DFT results

Task: estimate the r2SCAN+rVV10 on r2SCAN geometries result for an extra Ba atom in amorphous La2O3 (charge +2, Fermi level at mid-gap, mean over cells' lowest sites) (remark: not checked against measurements; a learned potential made the glass; the glass settled further in some cells).
Answer: solution energy (against bulk Ba) -3.09 eV and solution energy (against a free Ba atom) -5.29 eV

Task: estimate the optB86b-vdW on r2SCAN geometries result for a substitutional zirconium impurity at the titanium site in hexagonal TiB$_2$ (P6/mmm) (remark: not checked against measurements; may not be converged with the cell's size).
Answer: solution energy (against bulk Zr and bulk Ti) 0.68 eV

Task: estimate the PBE0-D3(BJ) on r2SCAN+rVV10 geometries result for one N2 molecule in Y$_2$O$_3$ with an amorphous structure (at the minimum-energy site of one simulation cell, centre 1.04 Å from the closest atom of the guest-free glass, closest contact N···Y = 2.46 Å) (remark: not checked against measurements; a learned potential made the glass; bonds of the glass change).
Answer: solution energy (from the free gas, negative if bound) 0.62 eV

Q: What does RPBE on r2SCAN geometries give for potassium interstitial in amorphous Ni$_{55}$W$_{45}$ (starting positions at the largest voids, after relaxation, mean over sites) (remark: not checked against measurements; a learned potential made the glass)?
A: The solution energy (against bulk K) is 5.53 eV.

Task: estimate the PBEsol on r2SCAN geometries result for a substitutional molybdenum impurity at the scandium site in cubic ScAl (Pm$\bar{3}$m) (remark: not checked against measurements).
Answer: solution energy (against bulk Mo and bulk Sc) 1.74 eV

Q: What does r²SCAN give for a substitutional iridium impurity at the aluminum site in hexagonal Ti$_2$AlN (P6$_3$/mmc) (remark: not checked against measurements)?
A: The solution energy (against bulk Ir and bulk Al) is -0.32 eV.

Q: What does optB86b-vdW on r2SCAN geometries give for a substitutional chromium impurity at the zirconium site in orthorhombic ZrSi$_2$ (Cmcm) (remark: not checked against measurements; may not be converged with the cell's size)?
A: The solution energy (against bulk Cr and bulk Zr) is 2.98 eV.

Task: estimate the DD-PBE0 on r2SCAN geometries result for iridium interstitial in amorphous MgSiO$_3$ (charge state +3, E$_F$ at midgap, averaged over the lowest-energy site of each cell) (remark: not checked against measurements; a learned potential made the glass).
Answer: solution energy (against a free Ir atom) -1.82 eV

Q: What does PBEsol on rescaled r2SCAN geometries give for nitrogen at an interstitial site in orthorhombic Mo$_2$C (Pbcn) (N at its most stable position, relative to N$_2$ gas) (remark: not checked against measurements; the lowest interstitial has a host atom off its site, which may take a high barrier to reach; in the undisturbed crystal it would dissolve less, bind to vacancies more strongly and perhaps move faster)?
A: The solution energy (without zero-point energy) is 0.34 eV and the solution energy (with zero-point energy from r2SCAN) is 0.35 eV.

Task: estimate the r2SCAN+rVV10 on r2SCAN geometries result for niobium interstitial in amorphous Si$_3$N$_4$ (charge state +4, E$_F$ at midgap, averaged over the lowest-energy site of each cell) (remark: not checked against measurements; a learned potential made the glass; the guest binds to a flaw of the glass in some cells).
Answer: solution energy (against bulk Nb) 4.87 eV and solution energy (against a free Nb atom) -1.90 eV

Task: estimate the r²SCAN result for an extra Ir atom in amorphous Sc2O3 (charge 0, mean over cells' lowest sites) (remark: not checked against measurements; a learned potential made the glass).
Answer: solution energy (against bulk Ir) 3.56 eV and solution energy (against a free Ir atom) -3.54 eV

Task: estimate the r²SCAN result for Cr on Si's site in TiSi (Pnma) (rich limits set by the pure elements or spontaneous vacancies, ignoring other compounds) (remark: not checked against measurements).
Answer: solution energy (Ti-rich, Cr from bulk Cr) 1.12 eV and solution energy (Si-rich, Cr from bulk Cr) 2.73 eV